Ca4ScMg5 in P4/mmm / DFT (r2SCAN) / resistivity times mean free path along worst axis 15.9 ×10⁻¹⁶ Ω m² / spin polarisation of current -6 %
Sc7Si2Te2 in Imm2 / DFT (r2SCAN) / resistivity times mean free path along worst axis 77.3 ×10⁻¹⁶ Ω m²
CaLa2Ag9 in R-3m / DFT (r2SCAN) / resistivity times mean free path along worst axis 30.0 ×10⁻¹⁶ Ω m²
Sc3Co8In in P3m1 / DFT (r2SCAN) / resistivity times mean free path along worst axis 16.3 ×10⁻¹⁶ Ω m² / spin polarisation of current 28 %
BaSr6Mg in Amm2 / DFT (r2SCAN) / resistivity times mean free path along worst axis 96.5 ×10⁻¹⁶ Ω m² / spin polarisation of current 13 %
PdTe2 in Cmc21 / r2SCAN+rVV10 / resistivity times mean free path along worst axis 24.7 ×10⁻¹⁶ Ω m²
Y3Zr2TaN6 in C2/m / DFT (r2SCAN) / resistivity times mean free path along worst axis 13.2 ×10⁻¹⁶ Ω m²
Ag2Zn2Al in C2/c / DFT (r2SCAN) / resistivity times mean free path along worst axis 11.8 ×10⁻¹⁶ Ω m²
La2Cu4AlGe3 in P-4m2 / DFT (r2SCAN) / resistivity times mean free path along worst axis 26.1 ×10⁻¹⁶ Ω m²
Hf6MoFe5 in Cmmm / DFT (r2SCAN) / resistivity times mean free path along worst axis 19.6 ×10⁻¹⁶ Ω m² / spin polarisation of current -2 %
HfZr5Co6 in Immm / DFT (r2SCAN) / resistivity times mean free path along worst axis 13.5 ×10⁻¹⁶ Ω m² / spin polarisation of current 39 %
Zr2Fe3Al in R-3m / DFT (r2SCAN) / resistivity times mean free path along worst axis 18.8 ×10⁻¹⁶ Ω m²
Zr5Ru6In in Immm / DFT (r2SCAN) / resistivity times mean free path along worst axis 29.2 ×10⁻¹⁶ Ω m²
Sc6Ag5In in Cmmm / DFT (r2SCAN) / resistivity times mean free path along worst axis 17.0 ×10⁻¹⁶ Ω m²
La4Pt9Al24 in P-1 / DFT (r2SCAN) / resistivity times mean free path along worst axis 77.1 ×10⁻¹⁶ Ω m²
Sr3InGa3 in C2/m / DFT (r2SCAN) / resistivity times mean free path along worst axis 51.6 ×10⁻¹⁶ Ω m²
Y3Ru2Ge in P4/mmm / DFT (r2SCAN) / resistivity times mean free path along worst axis 25.7 ×10⁻¹⁶ Ω m²
ScNiIrGa in I-4m2 / DFT (r2SCAN) / resistivity times mean free path along worst axis 44.3 ×10⁻¹⁶ Ω m²
Y6PdSi2 in P-62m / DFT (r2SCAN) / resistivity times mean free path along worst axis 67.0 ×10⁻¹⁶ Ω m² / spin polarisation of current 25 %
Zr2Bi in I4/mmm / DFT (r2SCAN) / resistivity times mean free path along worst axis 32.4 ×10⁻¹⁶ Ω m²
BaCu4Ga2 in I4/mcm / DFT (r2SCAN) / resistivity times mean free path along worst axis 17.0 ×10⁻¹⁶ Ω m²
La8Ir3PdAu4 in R-3m / DFT (r2SCAN) / resistivity times mean free path along worst axis 24.5 ×10⁻¹⁶ Ω m²
ScMg15 in P-6m2 / DFT (r2SCAN) / resistivity times mean free path along worst axis 30.6 ×10⁻¹⁶ Ω m²
BaV2P2 in I4/mmm / DFT (r2SCAN) / resistivity times mean free path along worst axis 157 ×10⁻¹⁶ Ω m²
La3ScNi8 in R3m / DFT (r2SCAN) / resistivity times mean free path along worst axis 24.6 ×10⁻¹⁶ Ω m²
ScZrIn2 in P4/mmm / DFT (r2SCAN) / resistivity times mean free path along worst axis 20.3 ×10⁻¹⁶ Ω m² / spin polarisation of current 4 %
Zr2Ru5ZnB2 in P4/mbm / DFT (r2SCAN) / resistivity times mean free path along worst axis 17.2 ×10⁻¹⁶ Ω m²
PrNiGa in Pnma / DFT (r2SCAN) / resistivity times mean free path along worst axis 22.2 ×10⁻¹⁶ Ω m²
Ba2LaYSe4 in P2/m / r2SCAN+rVV10 / resistivity times mean free path along worst axis 23.3 ×10⁻¹⁶ Ω m²
La3PdZn2 in P4/mmm / DFT (r2SCAN) / resistivity times mean free path along worst axis 26.5 ×10⁻¹⁶ Ω m² / spin polarisation of current -5 %
Y4PtAsSe2 in P2/m / DFT (r2SCAN) / resistivity times mean free path along worst axis 33.3 ×10⁻¹⁶ Ω m²
Ge4P3 in R-3m / r2SCAN+rVV10 / resistivity times mean free path along worst axis 26.3 ×10⁻¹⁶ Ω m²